Calculated properties

compound, case, functional, remark, result
"O-covered CoSi2(111), Si-Co-Si trilayer terminated (3.6 O per nm², starting from the bare surface)", "reaction 1/2 O2(g) → O(surface), surface unit cell of 1.10 nm²", r²SCAN+rVV10, "not checked against measurements; a rebuilt layer, which a real surface needn't reach", average ΔE of reaction over the coverage range from zero to the present coverage -3.69 eV; average ΔE of reaction over the coverage range from 0.9 per nm² to the present coverage -4.01 eV
"titanium-doped HfO2 in the polar Pca2_1 phase, Ti on 12.5% of cation sites", "(001)-oriented film at 0% epitaxial strain, biaxial, one Hf28Ti4O64 special quasirandom structure, uniform switching through the Pbcm phase, oxygen ions passing through the cation planes", DFT-PBEsol, the same calculation in r2SCAN+rVV10 missed its lab check; real films switch at far lower fields, forward intrinsic coercive field (maximum-slope estimate from the switching path) 16.0 MV/cm; backward intrinsic coercive field (maximum-slope estimate from the switching path) 15.9 MV/cm
bare Ge(100) p(2×2) surface with tilted dimers, "Cl atom (bonded to Al, and to Ge of the surface) of intact adsorbed AlCl3, adsorbed at a surface density of 0.78 × 10¹⁴ per cm²", HSE06 ΔSCF on r²SCAN+rVV10 geometries, not checked against measurements, Cl 2p3/2 binding energy minus that of Cl bonded to Al in gaseous AlCl3 -2.48 eV
amorphous GeO2, "one He atom, at one cell's lowest site, centred 3.21 Å from the nearest atom of the undisturbed glass, closest contact He to O 3.21 Å, at rest", r²SCAN+rVV10, a learned potential made the glass, He Bader charge -0.01 e; displacement of the most displaced atom of the amorphous host 0.02 Å; ΔE_strain of the amorphous host 0.00 eV
O-centered Hf₂O dangling bond near the monolayer WS2–amorphous HfO2 interface after H addition, "z = 1.2 Å into amorphous HfO2, with z = 0 at interface 1", r²SCAN+rVV10, one site in one model; this method missed its lab check, "length of the O-H bond, charge 0 0.965 Å; harmonic O-H bond-stretching frequency, q = 0 3754 cm-1; anharmonic O-H stretch vibration wavenumber, q = 0 3576 cm-1; harmonic vibrational frequency of the O-D stretch, charge 0 2733 cm-1; anharmonic O-deuterium stretching vibrational frequency in the 0 charge state 2638 cm-1"
monoclinic HfO2, "N–Cu complex (N_O–Cu_i), charge +1, spin 1/2, on the O site with 3 Hf at a mean 2.08 Å, about C1 symmetry, nucleus: Cu with 1 N at 1.90 Å, 3 O at 1.94 to 1.95 Å and 2 Hf at 2.52 to 2.54 Å, part of the defect and with the most spin", hybrid DFT (HSE06), "transition-metal guests' couplings missed their lab check; much of the isotropic part may be the PAW potential's error; the orbital term is left out, and may be large", isotropic ⁶³Cu HFCC -244 MHz
amorphous Ga-Zn-O with Ga:Zn = 5:1, "Ga atom (bonded to 4 O; 3.70 Å from the defect) at interstitial H (charge -1; as a hydroxyl; nearest metals Ga at 2.5 Å, Zn at 2.6 Å, Ga at 2.7 Å, Zn at 2.8 Å and Ga at 3.0 Å)", HSE06 on r²SCAN geometries, such values missed their lab check; a learned potential made the glass; metals trap two of the electrons, C_Q(⁷¹Ga) -26.9 MHz
gaseous GeHEt3, name: triethylgermane, G0W0@ωB97X-D3(BJ)//ωB97X-D3(BJ), -, "binding energy of occupied level 1, counted from the highest, with levels of like energy grouped 9.9 eV; binding energy of occupied level 2, counted from the highest, with levels of like energy grouped 10.8 eV; binding energy of occupied level 3, counted from the highest, with levels of like energy grouped 12.4 eV; binding energy of occupied level 4, counted from the highest, with levels of like energy grouped 12.6 eV; binding energy of occupied level 5, counted from the highest, with levels of like energy grouped 12.9 eV; binding energy of occupied level 6, counted from the highest, with levels of like energy grouped 13.2 eV"
amorphous In-Ga-O with In:Ga = 2:1, "O atom (neighbours Ga at 1.87 Å (which has 4 O), Ga at 1.91 Å (4 O), In at 2.33 Å (6 O), In at 2.37 Å (7 O); 3.96 Å from the defect) at an O vacancy (charge 0; the missing O was bonded to 3 In and 1 Ga; nearest metals In at 2.0 Å, In at 2.1 Å, In at 2.1 Å, Ga at 2.3 Å and Ga at 4.0 Å)", DFT (r2SCAN), not checked against measurements; a learned potential made the glass; it may ionize in a larger cell; with the core hole its sign may differ, "O 1s binding energy shift in the initial-state approximation, relative to the O mean in the pristine film 0.30 eV; initial-state O 1s core-level shift (CLS) from the same atom's binding energy in the pristine structure 0.42 eV"
gaseous SbCl2(NiPr2), name: dichloro(diisopropylamido)antimony, ωB97X-D3(BJ), -, stockholder (Hirshfeld) charge on Sb 0.46 e; Hirshfeld charge q(Cl) per atom -0.20 e; summed Hirshfeld atomic charges of the diisopropylamido ligand -0.06 e
tetragonal P4mm PbZr0.5Ti0.5O3(001) ferroelectric capacitor with Ni(001) electrodes under short-circuit boundary conditions, "17 cation planes thick, ending in PbO, ordered alloy, fcc Ni strained to fit the film, single domain, planes counted from the interface that the polarization points away from", r²SCAN+rVV10, not checked against measurements; an interface reacted, mean Bader charge per cation in cation plane 7 1.40 e; mean Bader charge per cation in cation plane 8 2.46 e; mean Bader charge per cation in cation plane 9 1.40 e; mean Bader charge per cation in cation plane 10 2.45 e; mean Bader charge per cation in cation plane 11 1.40 e; mean Bader charge per cation in cation plane 12 2.46 e
"amorphous multicomponent oxide with In, Ga and Zn cations in a mole ratio of 1:4:1", O vacancy (charge +1), LAK on r²SCAN geometries, not checked against measurements; a learned potential made the glass; such forms are almost never the stable ones; some sites may ionize in a larger cell, "σ of the entire EPR pattern (In, Ga and H hfs), avg. of 32 sites 160.5 mT; σ of the entire EPR pattern (In, Ga and H hfs), min of 32 sites 34.2 mT; square root of the second central moment of the full In, Ga and H EPR hyperfine pattern, maximum over 32 sites 871.0 mT; 1σ scatter over 32 sites in the square root of the second central moment of the full ESR spectrum from In, Ga and H hyperfine splittings 187.2 mT"
hydroxyl-covered monoclinic ZrO2(-111) with a bridging OH density of 4.5 × 10¹⁴ cm⁻², "C atom (bonded to 3 H and C; C-C 1.54 Å; one of 2 alike) of intact adsorbed AlEt3, adsorbed at a surface density of 0.75 × 10¹⁴ per cm²", r²SCAN ΔSCF on r²SCAN+rVV10 geometries, "its lab check passed, but had no case like this; a bond of the surface opens", "C 1s BE (vs. E_vac of the adsorbate-free surface, one-point calibration to experiment) 289.09 eV"
"α-cristobalite SiO2(101) with OSi(CH3)3 and OH surface densities of 2.4 and 2.4 nm⁻², respectively", "band of the rock of CH3 bonded to Si (mixed with the motion of the slab's own bonds; the highest in wavenumber of 3 such; 4 modes per cell) at the reacting site before the step O-H* + HfCl4 → O-HfCl3* + HCl, 1.6 nm² supercell", DFT-PBEsol, "not checked against measurements; one of several forms of this termination; less sure, as it couples to atoms that were held", infrared intensity per cell for polarization perpendicular to the surface 51 km/mol
"amorphous multicomponent oxide with In, Ga and Zn cations in a mole ratio of 3:2:1", "In atom (bonded to 5 O at 2.09 to 2.23 Å), no defects, quench #6", r²SCAN with semicore states, "such values missed their lab check, which had only other elements; a learned potential made the glass", quadrupole coupling constant C_Q of ¹¹⁵In -208 MHz
elementary step *PH → *H + *P on the Si-terminated (110) surface of Mo5Si3, -, r²SCAN+rVV10//rev-vdW-DF2, "the same calculation in rev-vdW-DF2 missed its lab check; the barrier may be too low, as DFT didn't follow the whole path", reaction barrier measured from the adsorbed reactant 0.20 eV